Simulation summary

* α-cristobalite SiO2(101) with 4.9 single silanols per nm², band of the Si-O stretch of O bonded to Hf and Si (mixed with the Hf-O stretch of O bonded to Hf and Si; one mode per cell) at the reacting site after the step O-Hf(OMe)3* + H2O → O-Hf(OH)(OMe)2* + MeOH (earlier: Hf(OMe)4 monomer binds at O-H and loses OMe as MeOH), 1.6 nm² cell: GGA-PBEsol (remark: the product may have lower forms) mean bond distance of the stretching bonds 1.616 Å